DFT results

Within r²SCAN, a Cl-for-Se substitution paired with a P-for-Se substitution in 2H-WSe2 (P63/mmc) (2H polytype, at the measured lattice, charge 0, C3v symmetry, local vibrational mode: the highest of 2) is found to have an isotope shift of the harmonic wavenumber for ³⁷Cl in place of ³⁵Cl at the defect's Cl of -0.6 cm^-1.
An In-for-Pd substitution in Pd2Si (P-62m) (most stable of the symmetry-inequivalent sites, chemical-potential limits from the pure elements or the onset of spontaneous vacancies, other compounds neglected) was studied in r²SCAN (remark: not checked against measurements), where its solution energy of In under Pd-rich conditions, relative to bulk In equals 1.21 eV and its solution energy of In under Si-rich conditions, relative to bulk In equals 0.18 eV.
Ca on Ga's site next to Ge on Ga's site in beta-Ga2O3 (C2/m) (charge +1, spin 1/2, on the Ga site with 4 O at a mean 1.84 Å and the Ga site with 6 O at a mean 2.00 Å, about C1 symmetry, nucleus: O with 3 Ga at 1.85 to 1.96 Å, 2.74 Å from the atom with the most spin) was studied in PBEsol on HSE06 geometries, where its ¹⁷O Fermi contact term equals -5.71 MHz, its anisotropic ¹⁷O hyperfine coupling constant b (A∥ = a + 2b) equals -11.3 MHz, its ¹⁷O nuclear quadrupole coupling e²Qq/h equals 6.05 MHz and its site spin magnetisation (Voronoi-cell integration) equals 0.070 electrons.
A hydroxyl's O at interstitial H (charge +1) in non-crystalline In2O3 was studied in r2SCAN with a full core hole (remark: such values missed their lab check; a learned potential made the glass; some sites aren't minima in HSE06; some sites include a lasting rearrangement of the glass), where its site-averaged O K-edge XANES centroid (29 sites, range 528–548 eV, broadening 1 eV, aligned to the experimental ZnO peak) equals 539.17 eV, its centre of gravity of the oxygen K-edge X-ray absorption from 528 to 548 eV, with 1 eV broadening and the energy scale set by the measured ZnO peak, smallest of 29 site values equals 538.42 eV, its center of gravity of the O K-edge absorption spectrum between 528 and 548 eV (broadened by 1 eV, calibrated against the measured peak of ZnO, highest of 29 sites) equals 539.83 eV, its 1-sigma spread of the intensity-weighted mean energy of the O K-edge absorption over 29 sites equals 0.27 eV, its O K-edge XAS centroid (528–548 eV, 1 eV broadening, calibrated to the measured ZnO peak, averaged over the 6 O sites bonded to 2 In) equals 539.10 eV and its O K-edge XAS centroid (528–548 eV, 1 eV broadening, calibrated to the measured ZnO peak, averaged over the 22 O sites bonded to 3 In) equals 539.19 eV.
Within r²SCAN, an In atom (bonded to 4 O; 2.80 Å from the defect) at interstitial H (charge +1; as a hydroxyl; nearest metals Zn at 2.4 Å, In at 2.6 Å, In at 2.8 Å, In at 2.8 Å and In at 3.4 Å) in amorphous In-Zn mixed oxide with a molar In-to-Zn ratio of 2:1 (remark: not checked against measurements; a learned potential made the glass; includes a lasting rearrangement of the glass; without the cell's charged background, about 0.2 eV higher per unit of positive charge; with the core hole its sign may differ) is found to have an initial-state chemical shift of the In 1s binding energy from its mean in the defect-free film of 0.39 eV and an initial-state contribution to the In 1s binding energy shift, referenced to the same atom with no defect present of 0.05 eV.
Interstitial W in wurtzite GaN (P63mc) (charge +1, spin 1/2, about Cs symmetry, nucleus: Ga with 4 N at 1.89 to 1.98 Å and 1 W at 2.57 Å, 2.57 Å from the atom with the most spin) was studied in PBEsol on HSE06 geometries, where its ⁶⁹Ga quadrupole coupling constant equals -27.0 MHz and its site spin magnetisation (Voronoi-cell integration) equals 0.011 electrons.
A Sr-for-Hf substitution paired with the O vacancy in monoclinic HfO2 (P21/c) (O site in a shell of 3 Hf, mean radius 2.08 Å, charge states -1 and -2 with net moments of 1 μB and 0 μB respectively) was studied in HSE06 (remark: such values missed their lab check), where its Franck–Condon relaxation energy in charge state -1 after a vertical transition from charge state -2 equals 1.01 eV, its mean number of phonons emitted (Huang–Rhys factor) on relaxing in charge state -1 from the charge -2 geometry equals 30, its effective vibrational quantum ħΩ at charge -1 along the generalized coordinate Q between charge states -1 and -2 equals 27 meV, its Franck–Condon relaxation energy in charge state -2 after a vertical transition from charge state -1 equals 0.93 eV, its mean number of phonons emitted (Huang–Rhys factor) on relaxing in charge state -2 from the charge -1 geometry equals 29 and its effective vibrational quantum ħΩ at charge -2 along the generalized coordinate Q between charge states -1 and -2 equals 25 meV.
Within rev-vdW-DF2, 4-atom niobium cluster on an unsupported MoS2 monolayer with one out of 16 upper-layer S atoms missing (putative global minimum, unreacted with the surface) (remark: the same calculation in r2SCAN+rVV10 missed its lab check; each separated part has a vacancy of its own; rests on an intact structure that is metastable against reacting with the surface; the flat form isn't level) is found to have an average adatom–adatom binding energy per atom of the cluster, isolated-adatom reference (positive = attractive) of -0.42 eV, an energy cost of splitting off one atom as an isolated adatom of -0.06 eV and an energy required to break up into separate 2- and 2-atom clusters on the surface of -0.48 eV.
Within r²SCAN, a Zn atom (bonded to 5 O; 3.98 Å from the defect) at an O vacancy (charge 0; the missing O was bonded to 2 In, 1 Ga and 1 Zn; nearest metals Zn at 1.6 Å, Ga at 1.7 Å, In at 2.4 Å, In at 2.6 Å and In at 3.5 Å) in amorphous In-Ga-Zn oxide (In:Ga:Zn = 2:3:1) (remark: not checked against measurements; a learned potential made the glass; with the core hole its sign may differ) is found to have an initial-state chemical shift of the Zn 1s binding energy from its mean in the defect-free film of 0.28 eV and an initial-state contribution to the Zn 1s binding energy shift, referenced to the same atom with no defect present of 0.20 eV.
Within r2SCAN+rVV10, a Ge adatom on Al(111) (remark: not checked against measurements) is found to have an atomic adsorption energy with respect to the isolated atom (negative means binding) of -3.816 eV.
the decomposition of HCN* into CH* and N* over the Mo/Si-terminated (110) facet of MoSi2 in its tetragonal phase was studied in optB88-vdW//rev-vdW-DF2 (remark: the same calculation in rev-vdW-DF2 missed its lab check), where its activation barrier relative to the adsorbed reactant equals 1.33 eV and its transition-state energy relative to the gas-phase reactant equals -0.82 eV.
Within r2SCAN+rVV10, the reaction Ta-N + H2 → Ta-H + H-N of one molecule with one Ta-N bond in glassy Ta3N5 (one typical site: 2.15 Å bond, attacked Ta with 6 N neighbors, leaving N with 4 Ta neighbors, angles to the bond 77°, 103° and 163°) (remark: a learned potential made the glass; the attacked bond doesn't fully break) is found to have a ZPE(TS) − ZPE(free gas) − ZPE(empty glass) of 0.18 eV and a change in zero-point energy on reaction (from the free molecule and the empty glass) of 0.25 eV.
Within B3LYP-D4/C-PCM, the reaction intermediate for cleavage of the Al–N bond in AlF2(H2O)-NHAl(OH)2(H2O) (AlN cluster model) by H3PO4 in aqueous solution (3 further explicit waters, etchant at 1 mol/L, a path on which the metal first binds the new group; at this point: with the bond whole and a new group other than water on the metal) is found to have a d(Al–N) for the bond to the leaving group of 2.005 angstrom.
An O atom (bonded to 3 In and 1 Ga; 2.45 Å from the defect) at an O vacancy holding one H (charge -1; as H on metal; the missing O was bonded to 2 In and 2 Ga; nearest metals In at 1.9 Å, Ga at 2.1 Å, In at 2.2 Å, Ga at 2.3 Å and Ga at 3.4 Å) in amorphous In-Ga oxide (In:Ga = 2:1) was studied in r²SCAN (remark: not checked against measurements; a learned potential made the glass; it may ionize in a larger cell; metals trap two of the electrons, and in HSE06 such forms are almost never as stable as charge +1; includes a lasting rearrangement of the glass; without the cell's charged background, about 0.2 eV higher per unit of positive charge; with the core hole its sign may differ), where its initial-state chemical shift of the O 1s binding energy from its mean in the defect-free film equals 0.32 eV and its initial-state contribution to the O 1s binding energy shift, referenced to the same atom with no defect present equals 0.15 eV.
In_5 on clean InP(110) (most stable 3D or vertical isomer) was studied in r2SCAN+rVV10, where its shortest In-In distance in the cluster equals 2.87 angstrom, its d_min to surface P equals 2.67 angstrom, its net atomic charge summed over the cluster, Bader method equals 1.20 e, its net Hirshfeld spin moment of the cluster equals 0.4 μB and its metal–support adhesion energy of the whole cluster, with the free cluster held in its adsorbed shape (positive if bound) equals 5.69 eV.
CH3OH* → CH3O* + H* on Cp-precovered Ru(10-15) (1.8 Cp/nm²) (lateral cell area: 1.69 nm²) was studied in r2SCAN+rVV10//rev-vdW-DF2 (remark: not checked against measurements), where its reaction energy with each species adsorbed separately equals -1.05 eV.